{"formula": "Al on Ga's site with added H near the interface of amorphous SiO2 on β-Ga2O3(-201)", "case": "2.5 Å into the β-Ga2O3 from interface 1", "xc": "r²SCAN", "remark": "one site in one model; shallow levels aren't counted", "stable charge across the gap of β-Ga2O3 [e]": 1}